First-principles data

DFT (LDA) predicts that neutral O_i in TaCo2B4 (Immm) (35-atom simulation cell) has a density of states within about 0.4 eV of the Fermi level of 0.392 states/eV per atom.
DFT-r2SCAN gives ordered Rb0.5K0.5SbS2(100) (C2) (11.4 Å thick film) an ionization potential of 4.97 eV.
DFT-r2SCAN gives Co2Zr3Si4 (C2/m) a density of states within about 0.4 eV of the Fermi level of 0.566 states/eV per atom.
rVV10 gives ordered CrSeCl0.5I0.5 (Pmm2) a computed gap between filled and empty levels of 0.121 eV.
DFT-PBEsol predicts that TiV2 (I4/mmm) has a density of states within about 0.2 eV of the Fermi level of 1.517 states/eV per atom, a mean Fermi velocity of 2.747 10⁵ m/s, a shear modulus (Hill average) of 38.41 GPa, a Young's modulus (Hill average) of 106.6 GPa, an elastic constant C11 of 254.0 GPa and an elastic constant C12 of 100.1 GPa.
DFT-r2SCAN gives Zr substituting for Ti in Ti3AlC (Pm-3m) (1 in 24) a substitution energy of 0.43 eV.
DFT-PBEsol gives Fe2Co (Fmmm) a net magnetic moment of 2.23 μB per atom.
DFT-HSE06 gives the (010) surface of WRu6Al5 (Cmmm) (6.3 Å film) a density of states within about 0.2 eV of the Fermi level of 0.372 states/eV per atom.
DFT-r2SCAN gives V2IrTe6(010) (C2/m) (4.0 Å thick film) a work function of 5.12 eV.
DFT-PBEsol gives Mg4Sn3 (Immm) (remark: without LO-TO splitting) a highest zone-center phonon frequency of 228 cm⁻¹.
DFT-PBEsol gives neutral Sr_Ba in ordered Ba0.5Sr0.5 (P6_3/mmc) (36-atom simulation cell, Ba-rich chemical potentials) a formation energy of 0.00 eV.
DFT-PBEsol predicts that ordered Zn0.5Cd0.5S0.25Se0.5Te0.25 (Amm2) has a density of 5.466 g/cm³, a mean distance to the nearest neighbour of 2.474 Å, a lattice constant a of 4.149 Å, a lattice constant b of 8.293 Å, a lattice constant c of 11.89 Å and a mean distance from Cd to its 4 nearest neighbours of 2.632 Å.
DFT (LDA) gives In2SnGeGa2Te6 (Amm2) a volume of 27.1 Å³ per atom.
DFT-r2SCAN predicts that AgSnInSe3(110) (Cmcm) (11.3 Å thick film) has a mean distance to the nearest neighbour of 2.619 Å, a distance between the film's outermost nuclei of 10.83 Å and a shortest distance between two atoms of 2.538 Å.
PET-MAD-S 1.6 (machine-learned potential) gives neutral V_Ag (5-fold site) in Ca2MgAg3Al4 (P-4m2) (30-atom supercell, elemental reference states) a formation energy of 1.34 eV.
r2SCAN+SOC gives Ge_In in ScIn2Hf4N7 (C2/m) (substitution level 1/4) a density of states within about 0.4 eV of the Fermi level of 0.170 states/eV per atom.